Simulation summary

Compound  Space group  Method  Remark  Total magnetic moment per atom [μB/atom]
Pd3Zn23  R3m  DFT (r2SCAN)  -  0.0
AsGeNi₄  #31  DFT (r2SCAN)  -  0.0
AuB₅Na₂O₉  #19  DFT (r2SCAN)  -  0.0
scrutinyite (O₂Pb)  -  DFT (r2SCAN)  -  0.0
In₂O₆TiZn  #73  hybrid DFT (HSE06)  -  0.0
orthorhombic Bi₂Se₃  -  optB88-vdW  -  0.0
MoO₂  #60  r2SCAN+U  -  0.7
La2SiC  I-42d  DFT (r2SCAN)  -  0.0
BN  #194  DFT (r2SCAN)  -  0.0
F₂H₂O₂Th  #135  DFT (r2SCAN)  -  0.0
Cu₈O₃₂RuV₇  #35  r2SCAN+U+rVV10  the magnetic order is undecided  0.1
α-O₂Pt  #164  r2SCAN+rVV10  -  0.0
InO₅SrV  #15  DFT (r2SCAN)  -  0.0
B₂Mo  #194  DFT (r2SCAN)  -  0.0
AlReSi  #141  DFT (r2SCAN)  -  0.0
BeGe₃Ni₅  #193  DFT (r2SCAN)  -  0.0
In₂S₂Se₂Sr  #66  HSEsol  -  0.0
ZrGeSi  I41/amd  DFT (r2SCAN)  -  0.0
GeMg₃Pt₅  #129  DFT (r2SCAN)  -  0.0
CaIn2S4  Cccm  DFT (r2SCAN)  -  0.0
Ge₂Sr₅Te₂  #64  DFT (r2SCAN)  -  0.0
3R-GaSe  -  HSE06+D3  -  0.0
NiP₆Pt₂  #147  DFT (r2SCAN)  -  0.0
Be₆Cu₂Pd  #139  r2SCAN+rVV10  -  0.0